Simulation summary

Compound, Space group, Case, Theory, Remark, Highest Γ-point phonon frequency [cm^-1]
ordered BeBr1.5I0.5, Cm, using the Be2Cl3I cell parameters, PET-MAD-S 1.6+D3(BJ) (machine-learned potential), without LO-TO splitting, 590
CdNa2O4Sn, I-4, -, GGA-PBEsol, without LO-TO splitting, 638